Crystal & Space group & Theory & Average DOS within approximately ±0.4 eV of the Fermi level [states/eV per atom] & Highest phonon frequency at q = 0 for the cell used in the calculation [1/cm] \\
\hline
rock-salt GaP & Fm-3m & HSE06 & 0.412 & 279.5 \\